DFT results

Task: estimate the r2SCAN result for Y2Mn2B2C (C2/m, no. 12).
Answer: interband ε2 (0.5 eV) 31, interband ε2 (0.75 eV) 23, interband ε2 (1 eV) 20, interband ε2 (1.25 eV) 20, interband ε2 (1.5 eV) 18 and interband ε2 (2 eV) 15

Task: estimate the r2SCAN result for La2Pd4ZnGa3 (P-4m2, no. 115).
Answer: interband ε2 (0.5 eV) 92, interband ε2 (0.75 eV) 52, interband ε2 (1 eV) 33, interband ε2 (1.25 eV) 24, interband ε2 (1.5 eV) 16 and interband ε2 (2 eV) 13

Task: estimate the r2SCAN result for PdCuAu2 (Fm-3m, no. 225).
Answer: interband ε2 (3 eV) 8.5 and interband ε2 (5 eV) 4.7

Task: estimate the r2SCAN result for MgScSe2 (P-3m1, no. 164).
Answer: interband ε2 (0.5 eV) 11, interband ε2 (0.75 eV) 28, interband ε2 (1 eV) 14, interband ε2 (1.25 eV) 8.8, interband ε2 (1.5 eV) 0.97 and interband ε2 (2 eV) 1.3

Q: What does r²SCAN+rVV10 give for CsInO (Cmce, no. 64)?
A: The interband ε2 (0.5 eV) is 21, the interband ε2 (0.75 eV) is 13, the interband ε2 (1 eV) is 7.8, the interband ε2 (1.25 eV) is 6.4, the interband ε2 (1.5 eV) is 3.8 and the interband ε2 (2 eV) is 1.3.

Task: estimate the r2SCAN result for Sc5MgAg6 (Immm, no. 71).
Answer: interband ε2 (3 eV) 7.7 and interband ε2 (5 eV) 5.2

Task: estimate the r2SCAN result for MnFeCoSb (F-43m).
Answer: interband ε2 (0.5 eV) 30, interband ε2 (0.75 eV) 17, interband ε2 (1 eV) 14, interband ε2 (1.25 eV) 10, interband ε2 (1.5 eV) 9.2 and interband ε2 (2 eV) 13

Task: estimate the r2SCAN result for Ti2FeCoPt2Al2 (P-4m2, no. 115).
Answer: interband ε2 (0.5 eV) 22, interband ε2 (0.75 eV) 20, interband ε2 (1 eV) 21, interband ε2 (1.25 eV) 19, interband ε2 (1.5 eV) 19 and interband ε2 (2 eV) 17

Q: What does r2SCAN give for Mg2Pd8P (P4/mmm, no. 123)?
A: The interband ε2 (0.5 eV) is 41, the interband ε2 (0.75 eV) is 38, the interband ε2 (1 eV) is 25, the interband ε2 (1.25 eV) is 28, the interband ε2 (1.5 eV) is 30 and the interband ε2 (2 eV) is 21.

Task: estimate the r2SCAN result for ZrSi2 (Cmcm, no. 63).
Answer: interband ε2 (0.5 eV) 27, interband ε2 (0.75 eV) 29, interband ε2 (1 eV) 27, interband ε2 (1.25 eV) 24, interband ε2 (1.5 eV) 22 and interband ε2 (2 eV) 24

Q: What does r2SCAN give for Sr3Pt3Zn (Cmcm, no. 63)?
A: The interband ε2 (3 eV) is 8.1 and the interband ε2 (5 eV) is 5.5.

Q: What does r2SCAN give for Ca3Zn4Al7 (C2/m, no. 12)?
A: The interband ε2 (3 eV) is 16 and the interband ε2 (5 eV) is 4.5.

Q: What does r2SCAN give for YPd6Au6 (Immm)?
A: The interband ε2 (0.5 eV) is 103, the interband ε2 (0.75 eV) is 53, the interband ε2 (1 eV) is 28, the interband ε2 (1.25 eV) is 22, the interband ε2 (1.5 eV) is 18 and the interband ε2 (2 eV) is 17.

Q: What does r2SCAN give for Co2Rh4GaAl (P4/mmm)?
A: The interband ε2 (0.5 eV) is 14, the interband ε2 (0.75 eV) is 19, the interband ε2 (1 eV) is 27, the interband ε2 (1.25 eV) is 30, the interband ε2 (1.5 eV) is 34 and the interband ε2 (2 eV) is 26.

Task: estimate the r2SCAN result for MgIr4Zn8 (I4/mmm, no. 139).
Answer: interband ε2 (3 eV) 6.4 and interband ε2 (5 eV) 13

Q: What does r2SCAN give for Ca2Ir3Sn (R-3m, no. 166)?
A: The interband ε2 (0.5 eV) is 85, the interband ε2 (0.75 eV) is 76, the interband ε2 (1 eV) is 45, the interband ε2 (1.25 eV) is 50, the interband ε2 (1.5 eV) is 34 and the interband ε2 (2 eV) is 18.

Q: What does r2SCAN give for Sc2MgNb (P4/mmm)?
A: The interband ε2 (3 eV) is 11 and the interband ε2 (5 eV) is 7.2.

Task: estimate the r2SCAN result for RbPtGe2 (Cmcm, no. 63).
Answer: interband ε2 (3 eV) 6.0 and interband ε2 (5 eV) 5.0

Task: estimate the r2SCAN result for CuIn5 (P4/mmm, no. 123).
Answer: interband ε2 (0.5 eV) 100, interband ε2 (0.75 eV) 79, interband ε2 (1 eV) 48, interband ε2 (1.25 eV) 37, interband ε2 (1.5 eV) 28 and interband ε2 (2 eV) 17

Task: estimate the r2SCAN result for Ca2Zn5In (Cmcm, no. 63).
Answer: interband ε2 (0.5 eV) 100, interband ε2 (0.75 eV) 65, interband ε2 (1 eV) 48, interband ε2 (1.25 eV) 31, interband ε2 (1.5 eV) 21 and interband ε2 (2 eV) 15

Task: estimate the r2SCAN result for Sc4Rh3Ga (P4/mmm, no. 123).
Answer: interband ε2 (3 eV) 9.4 and interband ε2 (5 eV) 12

Q: What does r2SCAN give for Nb2Pd8As (Immm)?
A: The interband ε2 (0.5 eV) is 53, the interband ε2 (0.75 eV) is 43, the interband ε2 (1 eV) is 26, the interband ε2 (1.25 eV) is 23, the interband ε2 (1.5 eV) is 23 and the interband ε2 (2 eV) is 34.

Q: What does r2SCAN give for LaNiRh (P-6m2, no. 187)?
A: The interband ε2 (3 eV) is 18 and the interband ε2 (5 eV) is 7.4.

Q: What does r2SCAN give for Mg5Ag6Zn (Immm)?
A: The interband ε2 (3 eV) is 5.2 and the interband ε2 (5 eV) is 2.3.

Task: estimate the r2SCAN result for GdCuSi (P63/mmc, no. 194).
Answer: interband ε2 (3 eV) 8.1 and interband ε2 (5 eV) 9.8

Task: estimate the r2SCAN result for SmCoIn5 (P4/mmm, no. 123).
Answer: interband ε2 (0.5 eV) 36, interband ε2 (0.75 eV) 36, interband ε2 (1 eV) 28, interband ε2 (1.25 eV) 26, interband ε2 (1.5 eV) 26 and interband ε2 (2 eV) 36

Q: What does r²SCAN+rVV10 give for Pd3Te4 (R-3m, no. 166)?
A: The interband ε2 (3 eV) is 6.5 and the interband ε2 (5 eV) is 4.7.

Task: estimate the r2SCAN result for ZrRh5In4 (P4/mmm, no. 123).
Answer: interband ε2 (0.5 eV) 36, interband ε2 (0.75 eV) 37, interband ε2 (1 eV) 30, interband ε2 (1.25 eV) 23, interband ε2 (1.5 eV) 18 and interband ε2 (2 eV) 16

Task: estimate the r2SCAN result for Sc2Ru3Sn (Cmmm).
Answer: interband ε2 (3 eV) 16 and interband ε2 (5 eV) 13

Task: estimate the r2SCAN result for ScHfSi2 (Amm2, no. 38).
Answer: interband ε2 (3 eV) 16 and interband ε2 (5 eV) 11

Q: What does r2SCAN give for Ca3Pd3Tl2Pb (Amm2, no. 38)?
A: The interband ε2 (3 eV) is 7.6 and the interband ε2 (5 eV) is 4.5.

Task: estimate the r2SCAN result for SrRhAg (Imma, no. 74).
Answer: interband ε2 (3 eV) 10 and interband ε2 (5 eV) 4.3